According to PBEsol, the band of the Si-H stretch of SiH bonded to three Si (the lower in wavenumber of 2 such; one mode per cell) at the reacting site after the step Si-H* + SiMe3(NMe2) → Si-SiMe3* + HNMe2 on Si(110), with one H on each top Si atom (1.3 nm² cell) (remark: the product may have lower forms) has an ω_harm of 2099 cm⁻¹.
According to RPBE at r2SCAN's lattice, Ba on Hf's site next to N on O's site in monoclinic HfO2 (space group P21/c) (charge +2, at a 3-fold site of O, C1 symmetry, local vibrational mode: the highest of 2, mainly a stretch of O-N) (remark: its lab check passed, but had no case like this) has a harmonic vibrational wavenumber of 1085 cm⁻¹.